Simulation summary

With r2SCAN+rVV10, we obtain for SiCl$_{4}$ on unpassivated MgO(100) (coverage 0.71 per nm², intact) (remark: a bond of the surface opens) a shortest Cl_ads–Mg_surf bond distance of 2.63 Å, a shortest Si_ads–O_surf bond distance of 1.65 Å and a largest Si-Cl bond length change upon adsorption of 0.160 Å.